Simulation summary

amorphous In₂O₃–HfO₂–Ga₂O₃ (39.1 mol% In₂O₃, 43.8 mol% HfO₂, 17.2 mol% Ga₂O₃) | r2SCAN meta-GGA (remark: a learned potential made the glass) | static dielectric constant 15.412
amorphous Al57Hf43 oxynitride with 5% N | r2SCAN meta-GGA (remark: a learned potential made the glass) | static dielectric constant 13.793
amorphous Al₂O₃–HfO₂–SiO₂–La₂O₃ (31.1 mol% Al₂O₃, 37.8 mol% HfO₂, 27 mol% SiO₂, 4.1 mol% La₂O₃) | r2SCAN meta-GGA (remark: a learned potential made the glass) | static dielectric constant 10.680
amorphous SiO₂–GeO₂–B₂O₃ (60.7 mol% SiO₂, 34.6 mol% GeO₂, 4.7 mol% B₂O₃) | r2SCAN meta-GGA (remark: a learned potential made the glass) | static dielectric constant 4.261